Simulation summary

compound, case, functional, remark, result
"substrate-free GeO2 film (tetragonal rutile, P42/mnm) with (110) orientation and 6 layers of cations", "1 Hf_Ge in a bare 2×1 cell of 36 Å², dopants in the first cation layer", r2SCAN+rVV10, not checked against measurements, solution energy (taking up monoclinic HfO2 and giving off rutile GeO2) 1.308 eV per Hf; doping-induced change in the vacuum level difference (dopant-side surface minus opposite surface) -0.24 eV
a free-standing (101) film of 6 cation layers cut from tetragonal (P42/nmc) ZrO2, "indexed on a 3.6 × 3.6 × 5.2 Å cell, bare, doped with 1 Hf for Zr per 45 Å² cell, dopants in the second cation layer", r2SCAN+rVV10, not checked against measurements, solution energy (taking up monoclinic HfO2 and giving off monoclinic ZrO2) 0.066 eV per Hf; doping-induced change in the vacuum level difference (dopant-side surface minus opposite surface) 0.01 eV
"isolated (0001)-oriented La2O3 film with 6 cation layers, taken from the hexagonal P-3m1 structure", "indexed on a 3.9 × 3.9 × 6.1 Å cell, 2×2 cell, bare, doped with 1 Hf for La and 1 N for O per 53 Å² cell, dopants in the middle layers", r2SCAN on r2SCAN+rVV10 geometries, not checked against measurements, solution energy (taking up monoclinic HfO2 and NH3 and giving off hexagonal La2O3 and H2O) 3.724 eV per Hf; size of the change in the vacuum-level discontinuity caused by doping 0.31 eV